DFT results

We ran DFT (r2SCAN) on Cd3Mg3S2Se4 in P-3m1, #164 and found that its K0 is 72 GPa.
We ran PET-MAD-S 1.6 (machine-learned potential) on TiHfSb in I4/mmm, #139 and found that its K0 is 95 GPa.
We ran hybrid DFT (HSE06) on In2AlGaAs2Sb2 in Pm and found that its K0 is 56 GPa.
We ran GFN1-xTB (tight binding) on Pd7Cu in Fm-3m and found that its K0 is 138 GPa.
When LaHBrI in P63mc, #186 is calculated with rVV10, the K0 is 27 GPa.
When AgIn2Ga in Cm, #8 is calculated with DFT-PBEsol, the K0 is 58 GPa.
We ran DFT-PBEsol on PdRuF6 in R-3, #148 and found that its K0 is 37 GPa.
We ran hybrid DFT (HSE06) on Y3GaO in Pm-3m, #221 and found that its K0 is 89 GPa.
We ran rVV10+SOC on CsY2TlS4 in P-6m2, #187 and found that its K0 is 48 GPa.
When HfRhPtZn in I-4m2, #119 is calculated with MACE-MPA-0 (machine-learned potential), the K0 is 196 GPa.
When Sn2AsI in R-3m, #166 is calculated with PET-OMAD-S (machine-learned potential), the K0 is 36 GPa.
When PtPdAgZn in Pmmm, #47 is calculated with PET-OMAD-S (machine-learned potential), the K0 is 169 GPa.
When β-SrCN2 is calculated with PET-OMAD-S (machine-learned potential), the K0 is 60 GPa.
When V4C2As3P in Pm, #6 is calculated with r2SCAN+D3(BJ), the K0 is 72 GPa.
When IrPtCuGa in F-43m, #216 is calculated with hybrid DFT (HSE06), the K0 is 230 GPa.
When SrPdO3 in P6322, #182 is calculated with DFT-PBEsol, the K0 is 99 GPa.
When HgCd2ZnTe4 in I-4, #82 is calculated with PET-MAD-S 1.6 (machine-learned potential), the K0 is 41 GPa.
When Ga5Sn in Cmmm, #65 is calculated with PET-OMAD-S (machine-learned potential), the K0 is 52 GPa.
We ran PET-MAD-S 1.6 (machine-learned potential) on Rb3YI6 in R-3, #148 and found that its K0 is 10 GPa.
When Rb5CuSbAs in R3m, #160 is calculated with PET-MAD-S 1.6 (machine-learned potential), the K0 is 17 GPa.
We ran PET-OMat-S (machine-learned potential) on PbMg2CdZn2Se6 in Cm, #8 and found that its K0 is 36 GPa.
When TaMo7 in I4/mmm, #139 is calculated with EAM (force field), the K0 is 259 GPa.
We ran DFT-PBEsol on TaNiAl in P-6m2, #187 and found that its K0 is 187 GPa.
We ran PET-OMAD-S (machine-learned potential) on Ag4InSn3Sb4 in Pm, #6 and found that its K0 is 69 GPa.
When Cu4Si in Cmmm is calculated with DFT-PBEsol, the K0 is 143 GPa.
When InAl3As2Sb2 in R3m is calculated with AM05, the K0 is 56 GPa.
We ran PET-MAD-S 1.6 (machine-learned potential) on CsScTe2 in R-3m, #166 and found that its K0 is 32 GPa.
When CsVTe3 in C2221, #20 is calculated with PET-OMat-S (machine-learned potential), the K0 is 13 GPa.
When CaTa2O6 in P-31m, #162 is calculated with DFT (LDA), the K0 is 123 GPa.
We ran MACE-MPA-0 (machine-learned potential) on TaPd2 in I4/mmm, #139 and found that its K0 is 216 GPa.
When Pt7Ni in Fm-3m, #225 is calculated with PET-OMat-S (machine-learned potential), the K0 is 222 GPa.
We ran HSE12s on NiLa3O in Pm-3m, #221 and found that its K0 is 70 GPa.